| compound | symmetry | theory | calculated least direct gap by G0W0 with spin-orbit coupling [eV] | calculated excess of the least direct gap over the band gap by G0W0 with spin-orbit coupling [eV] |
|---|---|---|---|---|
| YSb3Te6 | P21/m | G0W0@r2SCAN (with r2SCAN's spin-orbit coupling added) | 0.77 | 0.14 |
| realgar (As4S4) | P21/c | G0W0@r2SCAN (with r2SCAN's spin-orbit coupling added) | 2.96 | 0.00 |